First-principles data

Within ωB97M-V/SMD//B3LYP-D4, the aqueous cleavage of the Ge-Ge bond of Ge(GeH3)(OH)2-GeH3 (a cluster model of germanium) by OH⁻ with N(CH3)4⁺ (3 further explicit waters, etchant at 1 mol/L, its parts already together, associative path) (remark: this method missed its lab check; ωB97M-V's barriers for Ge and SiGe are far above those from measured etch rates) is found to have an electronic part (gas phase) of the Gibbs activation barrier at 25 °C of -118.1 kJ mol⁻¹, a solvation part of ΔG_act (continuum model, T = 25 °C) of 124.5 kJ mol⁻¹, a zero-point energy contribution to the Gibbs free energy of activation at 25 °C of -1.9 kJ mol⁻¹, a finite-temperature enthalpy correction to the Gibbs free energy barrier (without ZPVE) at 25 °C of -1.6 kJ mol⁻¹ and a -TΔS term in the Gibbs free energy barrier at 25 °C of 60.1 kJ mol⁻¹.

the aqueous cleavage of the Si-Si bond of Si(OH)3-SiH3 (a cluster model of silicon) by F⁻ (3 further explicit waters, etchant at 1 mol/L, associative path) was studied in ωB97M-V/SMD//B3LYP-D4 (remark: this method missed its lab check), where its electronic part (gas phase) of the Gibbs activation barrier at 25 °C equals -123.1 kJ mol⁻¹, its solvation part of ΔG_act (continuum model, T = 25 °C) equals 99.1 kJ mol⁻¹, its zero-point energy contribution to the Gibbs free energy of activation at 25 °C equals 11.5 kJ mol⁻¹, its finite-temperature enthalpy correction to the Gibbs free energy barrier (without ZPVE) at 25 °C equals -3.9 kJ mol⁻¹ and its -TΔS term in the Gibbs free energy barrier at 25 °C equals 63.2 kJ mol⁻¹.

Within ωB97M-V/SMD//B3LYP-D4, Si–C bond cleavage by aqueous OH⁻ in the low-k organosilicate cluster model SiF₃-CH₃ (no further explicit waters, etchant at 1 mol/L, associative path) (remark: this method missed its lab check; with so few waters the separated reactants lie too high, so the etchant seems too reactive) is found to have an electronic part (gas phase) of the Gibbs activation barrier at 25 °C of 144.4 kJ mol⁻¹, a solvation part of ΔG_act (continuum model, T = 25 °C) of 22.4 kJ mol⁻¹, a zero-point energy contribution to the Gibbs free energy of activation at 25 °C of -14.4 kJ mol⁻¹, a finite-temperature enthalpy correction to the Gibbs free energy barrier (without ZPVE) at 25 °C of -0.4 kJ mol⁻¹ and a -TΔS term in the Gibbs free energy barrier at 25 °C of 0.3 kJ mol⁻¹.

Within ωB97M-V/SMD//B3LYP-D4, F⁻-induced scission of the Si-Cl bond of the halogen-etched Si model cluster Si(SiH₃)₃-Cl in water (extra explicit waters: 2, etchant: 1 M, mechanism: associative) (remark: this method missed its lab check; rough, as its top isn't a saddle) is found to have an electronic part (gas phase) of the Gibbs activation barrier at 25 °C of 117.1 kJ mol⁻¹, a solvation part of ΔG_act (continuum model, T = 25 °C) of -63.9 kJ mol⁻¹, a zero-point energy contribution to the Gibbs free energy of activation at 25 °C of -5.1 kJ mol⁻¹, a finite-temperature enthalpy correction to the Gibbs free energy barrier (without ZPVE) at 25 °C of 1.7 kJ mol⁻¹ and a -TΔS term in the Gibbs free energy barrier at 25 °C of -6.9 kJ mol⁻¹.

Within ωB97M-V/SMD//B3LYP-D4, Ge(SiH₃)₃-H + HF₂⁻ (aqueous Ge-H cleavage, SiGe cluster model) (3 additional explicit water molecules, 1 M etchant, direct pathway without adduct formation) (remark: this method missed its lab check; ωB97M-V's barriers for Ge and SiGe are far above those from measured etch rates) is found to have an electronic part (gas phase) of the Gibbs activation barrier at 25 °C of 42.4 kJ mol⁻¹, a solvation part of ΔG_act (continuum model, T = 25 °C) of 42.5 kJ mol⁻¹, a zero-point energy contribution to the Gibbs free energy of activation at 25 °C of 1.5 kJ mol⁻¹, a finite-temperature enthalpy correction to the Gibbs free energy barrier (without ZPVE) at 25 °C of 2.3 kJ mol⁻¹ and a -TΔS term in the Gibbs free energy barrier at 25 °C of 50.1 kJ mol⁻¹.

aqueous-phase scission of the indium–oxygen bond in InF₂(H₂O)-OIn(OH)₂(H₂O) (a molecular model for In₂O₃) by the F⁻ ion (1 M etchant, 3 more waters treated explicitly, bond from the metal to the incoming group forms first) was studied in ωB97M-V/SMD//B3LYP-D4 (remark: this method missed its lab check; the metal has fewer neighbors than in many solids, so may react far more easily than its film; the metal may hold too few waters; ωB97M-V's barriers on metals are below measured ones; forms with a further bridge, which can be much lower, were left out), where its electronic part (gas phase) of the Gibbs activation barrier at 25 °C equals 25.8 kJ mol⁻¹, its solvation part of ΔG_act (continuum model, T = 25 °C) equals 23.6 kJ mol⁻¹, its zero-point energy contribution to the Gibbs free energy of activation at 25 °C equals 1.4 kJ mol⁻¹, its finite-temperature enthalpy correction to the Gibbs free energy barrier (without ZPVE) at 25 °C equals -2.4 kJ mol⁻¹ and its -TΔS term in the Gibbs free energy barrier at 25 °C equals 4.9 kJ mol⁻¹.

Within ωB97M-V/SMD//B3LYP-D4, the aqueous cleavage of the Si-N bond of Si(NHSiH3)2F-NHSiH3 (a cluster model of silicon nitride) by NH3 (3 further explicit waters, etchant at 1 mol/L, associative path) (remark: this method missed its lab check; ωB97M-V's Si-N barriers are far below those from measured etch rates) is found to have an electronic part (gas phase) of the Gibbs activation barrier at 25 °C of -11.6 kJ mol⁻¹, a solvation part of ΔG_act (continuum model, T = 25 °C) of 9.5 kJ mol⁻¹, a zero-point energy contribution to the Gibbs free energy of activation at 25 °C of 15.6 kJ mol⁻¹, a finite-temperature enthalpy correction to the Gibbs free energy barrier (without ZPVE) at 25 °C of -4.2 kJ mol⁻¹ and a -TΔS term in the Gibbs free energy barrier at 25 °C of 65.3 kJ mol⁻¹.

Within ωB97M-V/SMD//B3LYP-D4, the HF-assisted hydrolysis of the Si–F bond in Si(OH)F₂-F in aqueous solution (extra explicit waters: 3, etchant: 1 M, mechanism: associative) (remark: this method missed its lab check) is found to have an electronic part (gas phase) of the Gibbs activation barrier at 25 °C of -1.1 kJ mol⁻¹, a solvation part of ΔG_act (continuum model, T = 25 °C) of 86.4 kJ mol⁻¹, a zero-point energy contribution to the Gibbs free energy of activation at 25 °C of -15.9 kJ mol⁻¹, a finite-temperature enthalpy correction to the Gibbs free energy barrier (without ZPVE) at 25 °C of -1.4 kJ mol⁻¹ and a -TΔS term in the Gibbs free energy barrier at 25 °C of -0.5 kJ mol⁻¹.

Within ωB97M-V/SMD//B3LYP-D4, the aqueous cleavage of the Si-Cl bond of Si(SiH3)3-Cl (a cluster model of silicon after a halogen's etch) by water (helped by F⁻) (3 additional explicit water molecules, 1 M etchant, direct pathway without adduct formation) (remark: this method missed its lab check; rough, as its top isn't a saddle) is found to have an electronic part (gas phase) of the Gibbs activation barrier at 25 °C of 90.5 kJ mol⁻¹, a solvation part of ΔG_act (continuum model, T = 25 °C) of -21.5 kJ mol⁻¹, a zero-point energy contribution to the Gibbs free energy of activation at 25 °C of -5.6 kJ mol⁻¹, a finite-temperature enthalpy correction to the Gibbs free energy barrier (without ZPVE) at 25 °C of -0.3 kJ mol⁻¹ and a -TΔS term in the Gibbs free energy barrier at 25 °C of 0.1 kJ mol⁻¹.

Within ωB97M-V/SMD//B3LYP-D4, the Br₂-induced oxidation in water of the Ga–Sb linkage in a GaCl₂(H₂O)–SbH₂ cluster representing GaSb (stepwise oxidative pathway, 1 M etchant, 3 added explicit waters) (remark: this method missed its lab check; rough, as its top isn't a saddle; B3LYP-D4 and ωB97M-V disagree, so the saddle may be misplaced; the metal has fewer neighbors than in many solids, so may react far more easily than its film; the metal may hold too few waters; ωB97M-V's barriers on metals are below measured ones) is found to have an electronic part (gas phase) of the Gibbs activation barrier at 25 °C of -68.6 kJ mol⁻¹, a solvation part of ΔG_act (continuum model, T = 25 °C) of 36.2 kJ mol⁻¹, a zero-point energy contribution to the Gibbs free energy of activation at 25 °C of 2.1 kJ mol⁻¹, a finite-temperature enthalpy correction to the Gibbs free energy barrier (without ZPVE) at 25 °C of 1.5 kJ mol⁻¹ and a -TΔS term in the Gibbs free energy barrier at 25 °C of 54.1 kJ mol⁻¹.

the aqueous reaction of water with the InP model cluster InCl₂(H₂O)-PH₂ that breaks the In–P bond (hydrolysis pathway, in pure water, 3 extra water molecules treated explicitly) was studied in ωB97M-V/SMD//B3LYP-D4 (remark: this method missed its lab check; the metal has fewer neighbors than in many solids, so may react far more easily than its film; the metal may hold too few waters; ωB97M-V's barriers on metals are below measured ones), where its electronic part (gas phase) of the Gibbs activation barrier at 25 °C equals 10.9 kJ mol⁻¹, its solvation part of ΔG_act (continuum model, T = 25 °C) equals 32.0 kJ mol⁻¹, its zero-point energy contribution to the Gibbs free energy of activation at 25 °C equals -5.6 kJ mol⁻¹, its finite-temperature enthalpy correction to the Gibbs free energy barrier (without ZPVE) at 25 °C equals -2.8 kJ mol⁻¹ and its -TΔS term in the Gibbs free energy barrier at 25 °C equals 51.3 kJ mol⁻¹.

the aqueous cleavage of the Ga-O bond of Ga(OH)2(H2O)-OZn(OH)(H2O)2 (a cluster model of an oxide of In, Ga, Zn or Sn, such as IGZO or ITO) by F⁻ (1 M etchant, 3 more waters treated explicitly, bond from the metal to the incoming group forms first) was studied in ωB97M-V/SMD//B3LYP-D4 (remark: this method missed its lab check; the metal has fewer neighbors than in many solids, so may react far more easily than its film; the metal may hold too few waters; ωB97M-V's barriers on metals are below measured ones; forms with a further bridge, which can be much lower, were left out), where its electronic part (gas phase) of the Gibbs activation barrier at 25 °C equals -175.0 kJ mol⁻¹, its solvation part of ΔG_act (continuum model, T = 25 °C) equals 124.8 kJ mol⁻¹, its zero-point energy contribution to the Gibbs free energy of activation at 25 °C equals 13.3 kJ mol⁻¹, its finite-temperature enthalpy correction to the Gibbs free energy barrier (without ZPVE) at 25 °C equals -6.2 kJ mol⁻¹ and its -TΔS term in the Gibbs free energy barrier at 25 °C equals 70.9 kJ mol⁻¹.